Compound & Case & Theory & Remark & Result \\
\hline
wurtzite ZnO with Be on 16.7% of the cation sites & stress-free, one quasi-random Zn40Be8O48 cell, lowest unconstrained path found for polarization reversal in 48 formula units & DFT-r2SCAN & not checked against measurements & switching barrier E$_b$ 52.1 meV per formula unit \\
B-doped wurtzite GaN with B on 16.7% of cation sites & no applied stress, one quasirandom Ga$_{40}$B$_8$N$_{48}$ supercell, lowest-energy route found for polarity inversion of 48 f.u., path unconstrained & r2SCAN+rVV10 & not checked against measurements & switching barrier E$_b$ 112.1 meV per formula unit \\
polar orthorhombic (Pca21) ZrO2 with Ge on 6.25% of the cation sites & (001) film at -3% biaxial strain, one quasi-random Zr30Ge2O64 cell, uniform polarization reversal with the polar and spacer layers swapping roles & DFT-r2SCAN & not checked against measurements & switching barrier E$_b$ 24.7 meV per formula unit; energy of the switched state relative to the initial state, with the dopant sites unchanged 0.0 meV per formula unit; spontaneous polarization P$_s$ (half the switched charge along c) 53.1 μC cm⁻² \\
polar orthorhombic (Pca21) Hf0.5Zr0.5O2 with Ni on 6.25% of the cation sites and compensating vacancies on 3.12% of the O sites & stress-free, one quasi-random Hf15Zr15Ni2O62 cell, uniform polarization reversal with oxygen crossing the cation planes, through Pbcm & r2SCAN+rVV10 & not checked against measurements & switching barrier E$_b$ 167.0 meV per formula unit; energy of the switched state relative to the initial state, with the dopant sites unchanged 26.4 meV per formula unit; spontaneous polarization P$_s$ (half the switched charge along c) 70.0 μC cm⁻² \\
Pca21-phase HfO$_2$ with Ta on 12.5% and vacancies on 3.12% of the cation sites, the vacancies compensating the dopant charge & 0 GPa, one Hf$_{27}$Ta$_4$O$_{64}$ quasirandom supercell, spatially uniform +P to −P switching, tetragonal pathway & HSE06 on r2SCAN+rVV10 geometries & not checked against measurements; the tetragonal structure is distorted & switching barrier E$_b$ 65.2 meV per formula unit \\
polar Pca2₁ phase of HfO$_2$ with 6.25 cat.% Si & (111) film, 0% biaxial strain, Hf$_{30}$Si$_2$O$_{64}$ SQS cell, homogeneous polarization switching via the tetragonal phase & DFT (LDA) & not checked against measurements; the tetragonal structure is distorted & switching barrier E$_b$ 42.5 meV per formula unit; energy of the switched state relative to the initial state, with the dopant sites unchanged 14.0 meV per formula unit; spontaneous polarization P$_s$ (half the switched charge along c) 46.9 μC cm⁻² \\
Hf$_{0.5}$Zr$_{0.5}$O$_2$ (polar orthorhombic Pca2₁) doped with In on 12.5% of the cation sublattice and charge-balanced by vacancies on 3.12% of O sites & all stresses relaxed to zero, one SQS model Hf$_{14}$Zr$_{14}$In$_4$O$_{62}$, homogeneous (not domain-wall) switching with polar and spacer layers swapped & DFT (LDA) & not checked against measurements & switching barrier E$_b$ 44.9 meV per formula unit; energy of the switched state relative to the initial state, with the dopant sites unchanged 36.4 meV per formula unit; spontaneous polarization P$_s$ (half the switched charge along c) 41.5 μC cm⁻² \\
HfO$_2$ in the polar orthorhombic Pca2_1 structure doped with Si at 6.25% of cation sites and containing uncompensated O vacancies at 1.56% of O sites & all stresses relaxed to zero, one SQS model Hf$_{30}$Si$_2$O$_{63}$, homogeneous (not domain-wall) switching with polar and spacer layers swapped & DFT-r2SCAN & not checked against measurements; another path to the same state is lower & switching barrier E$_b$ 41.0 meV per formula unit \\
HfO$_2$ (polar orthorhombic Pca2₁) doped with Er on 12.5% of the cation sublattice and charge-balanced by vacancies on 3.12% of O sites & 0 GPa, one Hf$_{28}$Er$_4$O$_{62}$ quasirandom supercell, spatially uniform +P to −P switching, tetragonal pathway & DFT (LDA) & not checked against measurements & switching barrier E$_b$ 32.2 meV per formula unit; energy of the switched state relative to the initial state, with the dopant sites unchanged 30.5 meV per formula unit; spontaneous polarization P$_s$ (half the switched charge along c) 39.3 μC cm⁻² \\
Gd-doped wurtzite GaN with Gd on 8.33% of cation sites & (0001)-oriented film at -2% biaxial strain, single Ga$_{44}$Gd$_4$N$_{48}$ special quasirandom structure, lowest unconstrained polarization-switching path found for 48 formula units & DFT-PBEsol & not checked against measurements & switching barrier E$_b$ 99.8 meV per formula unit \\
polar orthorhombic (Pca21) ZrO2 with Yb on 6.25% of the cation sites and compensating vacancies on 1.56% of the O sites & stress-free, one quasi-random Zr30Yb2O63 cell, lowest unconstrained path found for polarization reversal in 32 formula units & HSE06 on r2SCAN+rVV10 geometries & not checked against measurements & switching barrier E$_b$ 27.2 meV per formula unit \\
Ga-doped wurtzite Al$_{0.67}$Sc$_{0.33}$N with Ga on 8.33% of cation sites & (0001)-oriented film at +1% biaxial strain, single Al$_{28}$Sc$_{16}$Ga$_4$N$_{48}$ special quasirandom structure, lowest unconstrained polarization-switching path found for 48 formula units & DFT (LDA) & not checked against measurements & switching barrier E$_b$ 56.8 meV per formula unit \\
Hf$_{0.5}$Zr$_{0.5}$O$_2$ (polar orthorhombic Pca2₁) doped with Pb on 3.12% of the cation sublattice and charge-balanced by vacancies on 1.56% of O sites & no applied stress, one quasirandom Zr$_{16}$Hf$_{15}$PbO$_{63}$ supercell, lowest-energy route found for polarity inversion of 32 f.u., path unconstrained & r2SCAN+rVV10 & not checked against measurements; the saddle is unconfirmed & switching barrier E$_b$ 48.0 meV per formula unit \\
Sc-doped wurtzite AlN with Sc on 16.7% of cation sites & -2% biaxially strained (0001) film, disorder represented by a single Al$_{40}$Sc$_8$N$_{48}$ SQS, concerted polarization flip through the flat-layered hexagonal structure & DFT (LDA) & not checked against measurements & switching barrier E$_b$ 455.5 meV per formula unit; energy of the switched state relative to the initial state, with the dopant sites unchanged 1.2 meV per formula unit \\
Gd-doped wurtzite GaN with Gd on 16.7% of cation sites & (0001)-oriented film at +3% biaxial strain, single Ga$_{40}$Gd$_8$N$_{48}$ special quasirandom structure, lowest unconstrained polarization-switching path found for 48 formula units & HSE06 on r2SCAN+rVV10 geometries & not checked against measurements & switching barrier E$_b$ 71.1 meV per formula unit \\
wurtzite AlN with Sc on 37.5% of the cation sites & stress-free, one quasi-random Al30Sc18N48 cell, uniform polarization reversal through the layered hexagonal structure & DFT (LDA) & not checked against measurements; probably an upper bound & switching barrier E$_b$ 29.3 meV per formula unit \\